| Compound | System | Method | Remark | Position of the +2/+1 charge transition level relative to the valence-band maximum of 4H-SiC [eV] |
|---|---|---|---|---|
| C on Si's site near the interface of SiO2 on the polar faces of 4H-SiC | 1.4 Å into the 4H-SiC from interface 2, the C face, (000-1), of 4H-SiC against SiO2 | TASK | one site in one model; a metastable level in HSE06; includes a wider rearrangement of the stack; the same calculation in HSE06 missed its lab check | 0.85 |